First-principles data

Formula & Symmetry & Theory & Result \\
\hline
CdZr$_2$Au$_3$ & P4/mmm, tetragonal & hybrid DFT (HSE06) & computed E$_{gap}$ 0.00 eV \\
monoclinic PbPtO₄ & #10 & r²SCAN-L & atomic volume 12.6 Å³/atom \\
LaPd$_4$Cu & Cmmm, orthorhombic & DFT (r2SCAN) & a-axis lattice constant 5.471 Å; lattice constant b 8.793 Å; length of lattice vector c 4.434 Å; calculated density 9.780 g/cm3; mean NN distance 2.668 Å \\
MoRu$_5$ & P-62m, hexagonal & OFR2 & atomic volume 13.7 Å³/atom \\